Within r²SCAN, W3Ni2CaBa6O18 (space group I4/m, no. 87) is found to have a calculated density of 7.35 g/cm3, a formation energy ΔE_cp relative to the most competing phases of 12 meV per atom and a cohesive energy E_c of 6.05 eV/atom.
Within r2SCAN+rVV10, Ga2Te3 (space group Cc, no. 9) is found to have a calculated density of 5.56 g/cm3, a formation energy ΔE_cp relative to the most competing phases of -4 meV per atom and a cohesive energy E_c of 3.10 eV/atom. As measured, Ga2Te3 (F-43m) has a cohesive energy of 3.04 eV per atom (heats of formation). As measured, Ga2Te3 (zinc blende, F-43m) has a density of 5.57 g/cm³.
Na3ErI6 (space group C2) was studied in r2SCAN+rVV10, where its calculated density equals 4.47 g/cm3 and its formation energy ΔE_cp relative to the most competing phases equals 10 meV per atom.
Sn3VMo3SbO16 (space group Pm) was studied in r²SCAN, where its calculated density equals 4.30 g/cm3 and its cohesive energy E_c equals 5.23 eV/atom.
Ta3Ge (space group P4_2/n, no. 86) was studied in r²SCAN, where its calculated density equals 14.81 g/cm3, its formation energy ΔE_cp relative to the most competing phases equals -39 meV per atom, its cohesive energy E_c equals 7.27 eV/atom and its density of states at the Fermi energy equals 0.47 per eV per atom. In the lab, Ta3Ge (Fe3P type, I-4) shows a density of 14.83 g/cm³ (X-ray density, X-ray powder diffraction).
V2Cu5CaO12 (space group Pn-3, no. 201) was studied in r²SCAN, where its calculated density equals 5.63 g/cm3, its formation energy ΔE_cp relative to the most competing phases equals 79 meV per atom, its cohesive energy E_c equals 4.83 eV/atom and its density of states at the Fermi energy equals 0.23 per eV per atom.
BiOI (space group R-3m) was studied in r2SCAN+D4, where its calculated density equals 7.57 g/cm3. In experiments on BiOI (tetragonal, P4/nmm), the density is 7.922 g/cm³ (298 K).
CuGePS (space group Pca2_1, no. 29) was studied in r²SCAN, where its calculated density equals 4.42 g/cm3, its formation energy ΔE_cp relative to the most competing phases equals 6 meV per atom and its cohesive energy E_c equals 3.82 eV/atom.